First-principles data

Calculations on a bilayer of GaSe-type GaInSe2 (Se-Ga-In-Se from the bottom) on GaSe-type GaInSe2 (Se-In-Ga-Se from the bottom) with its upper layer shifted 7/12 of the cell's long diagonal from AbbA AccA stacking (sites lettered from the bottom, anions in capitals, AbbA BaaB is at 1/3) with r2SCAN+rVV10 (remark: not checked against measurements) yield an energy relative to AbbA BaaB stacking of 8.74 meV per unit cell and a spacing of the atomic planes bounding the van der Waals gap of 3.286 Å.